Q: What does PBEsol give for hexagonal In₂ScAlO₆ [P6̄m2] (remark: doubtful)?
A: The hole mass (harmonic mean over directions) is 2.610 m_e.

Task: estimate the PBE result for tetragonal Bi₂CdS₄ [I4̄2d].
Answer: hole mass (harmonic mean over directions) 0.719 m_e

Task: estimate the PBE+D3(BJ) result for HfTiBr5Cl3 [P1] (-1.5% biaxial strain in the (001) plane) (remark: doubtful).
Answer: hole mass (harmonic mean over directions) 1.474 m_e

Q: What does PBE give for rhombohedral La₂TiGaO₆ [R3̄] (remark: doubtful: the gap is so narrow that the bands may be inverted)?
A: The hole mass (harmonic mean over directions) is 4.217 m_e.

Q: What does r2SCAN+D3(BJ) give for trigonal Ga₄Te₂SeS [P3m1]?
A: The hole mass (harmonic mean over directions) is 0.210 m_e.

Q: What does PBEsol give for orthorhombic ZnGeN2 [Pna21] (+3% biaxial strain in the (001) plane)?
A: The hole mass (harmonic mean over directions) is 0.379 m_e and the mean in-plane stress, positive in tension is 10.60 GPa.

Q: What does PBE give for monoclinic Mg₂Zn₃STe₄ [Cm] (remark: doubtful)?
A: The hole mass (harmonic mean over directions) is 0.280 m_e.

Q: What does rev-vdW-DF2 give for WMoTe4 [P-3m1] (remark: doubtful)?
A: The hole mass (harmonic mean over directions) is 0.565 m_e.

Q: What does LDA give for orthorhombic SrGaAlTe₄ [I222]?
A: The hole mass (harmonic mean over directions) is 0.261 m_e.

Q: What does LDA give for cubic silver bromide (AgBr) [F4̄3m] (biaxially strained by +1.5% in the (001) plane, cell otherwise fixed)?
A: The hole mass (harmonic mean over directions) is 0.516 m_e.
Experiment gives unstrained AgBr (Fm-3m) a hole mass of 1.71 m_e (single crystal, polaron mass; one of two values from band anisotropy, cyclotron resonance).

Task: estimate the TPSS result for orthorhombic dicesium trisulfide (Cs₂S₃) [Cmc2₁].
Answer: hole mass (harmonic mean over directions) 3.782 m_e

Task: estimate the r2SCAN result for TlGaF4 [I-4m2].
Answer: hole mass (harmonic mean over directions) 1.334 m_e, shear modulus (Hill average) 10.02 GPa, Young's modulus (Hill average) 26.77 GPa, elastic constant C11 47.82 GPa and elastic constant C12 15.30 GPa

Task: estimate the r2SCAN result for KLuZr2O6 [Pmm2] (remark: doubtful).
Answer: hole mass (harmonic mean over directions) 2.693 m_e

Q: What does PBEsol give for tetragonal PZT 50/50 (Pb₂ZrTiO₆) [P4/mmm]?
A: The hole mass (harmonic mean over directions) is 0.431 m_e.

Task: estimate the r2SCAN result for cubic indium fluoride (InF₃) [Pm3̄m] (biaxial ε∥ = -1.2%, (001) plane) (remark: doubtful).
Answer: hole mass (harmonic mean over directions) 1.423 m_e

Task: estimate the PBE result for trigonal zinc silicon nitride (ZnSiN₂) [P3m1].
Answer: hole mass (harmonic mean over directions) 0.585 m_e and energy relative to the Pna21 structure 329.2 meV/atom

Task: estimate the PBE result for orthorhombic In₂GaAl₄N₇ [Imm2].
Answer: hole mass (harmonic mean over directions) 0.541 m_e

Q: What does PBEsol give for Sr₂MgGe₂O₇ melilite (+1% strain along [001], no Poisson relaxation) (remark: doubtful)?
A: The hole mass (harmonic mean over directions) is 5.662 m_e.

Task: estimate the PBEsol+D3(BJ) result for tetragonal NaInTe₂ [I4/mcm] (at 0.5 GPa).
Answer: hole mass (harmonic mean over directions) 0.470 m_e

Task: estimate the r2SCAN result for trigonal tin nitride (Sn₃N₄) [P31c] (remark: doubtful).
Answer: hole mass (harmonic mean over directions) 1.518 m_e

Task: estimate the PBEsol result for tetragonal Ba₂ZrSnO₆ [P4/mmm] (biaxially strained by +2.4% in the (001) plane, cell otherwise fixed) (remark: doubtful).
Answer: hole mass (harmonic mean over directions) 1.217 m_e

Task: estimate the LDA result for cubic HfNiSi [F4̄3m] (biaxial ε∥ = +3%, (001) plane).
Answer: hole mass (harmonic mean over directions) 0.575 m_e

Q: What does r2SCAN give for tetragonal Y₃In₂GaN₆ [P4mm] (remark: doubtful)?
A: The hole mass (harmonic mean over directions) is 0.940 m_e.

Task: estimate the PBE result for rhombohedral HfZrNi₂Sn₂ [R3m] (uniaxial strain ∥ [0001]: +2%).
Answer: hole mass (harmonic mean over directions) 0.584 m_e, energy relative to the unstrained cell 4.242 meV/atom and uniaxial stress, positive in tension 3.418 GPa